Simulation summary

SiMe3Cl adsorbed on α-quartz SiO2(0001) with 9.7 geminal silanols per nm², non-dissociative adsorption, θ = 0.70 nm⁻² by RPA@PBEsol//r²SCAN+rVV10 (remark: not checked against measurements) -> adsorption energy (negative if bound) -0.25 eV
aniline adsorbed on hydroxylated anatase TiO2(001), with 4.7 terminal OH per nm², non-dissociative adsorption, θ = 0.78 nm⁻² by RPA+rSE@PBEsol//r²SCAN+rVV10 (remark: not checked against measurements; the real surface's reconstruction is left out) -> adsorption energy (negative if bound) -1.13 eV
BH3 adsorbed on bare Si(100), with buckled dimers (p(2×2)), coverage 0.85 per nm², intact by r²SCAN+rVV10 (remark: this method missed its lab check; partly dissociated, with a bond stretched by over 18%; counts from the monomer, though the vapour can be largely dimers) -> adsorption energy (negative if bound) -2.19 eV
adsorbed O2 on a fluorinated α-Al2O3 (0001) surface carrying 15.3 bridging F atoms per nm², non-dissociative adsorption, θ = 0.73 nm⁻² by rev-vdW-DF2//r²SCAN+rVV10 (remark: not checked against measurements) -> adsorption energy (negative if bound) -0.08 eV
H2O on chlorinated monoclinic HfO2(-111) with 2.3 terminal and 6.9 bridging Cl per nm², non-dissociative adsorption, θ = 0.76 nm⁻² by RPA@PBEsol//r²SCAN+rVV10 (remark: not checked against measurements) -> adsorption energy (negative if bound) -0.29 eV
HNMe2 adsorbed on TiN(111), with a full layer of O in the places of the next N, and H on one O in three, non-dissociative adsorption, θ = 1.08 nm⁻² by r²SCAN+rVV10 (remark: not checked against measurements; an idealized termination; at best metastable, as a reacted form is lower in r2SCAN+rVV10) -> adsorption energy (negative if bound) -0.97 eV
HCHO adsorbed on Mo(321) by rev-vdW-DF2 (remark: this method missed its lab check) -> adsorption energy (negative if bound) -2.52 eV, formation energy (against CH4(g), H2O(g) and H2(g)) -0.19 eV